First-principles data

compound & space group & system & functional & result \\
\hline
ordered Sn$_{0.3}$Ge$_{0.3}$Si$_{0.4}$ & Cm & substitutional P on the Ge site (next to 1 Ge, 1 Si and 2 Sn), site fraction 1/9 & hybrid DFT (HSE06) & calculated widest gap near the Fermi level 0.648 eV; calculated gap between filled and empty levels 0.000 eV \\
ordered CdSe$_{0.2}$Te$_{0.8}$ & Imm2 & - & HISS & mean electron mass 0.11 m_e \\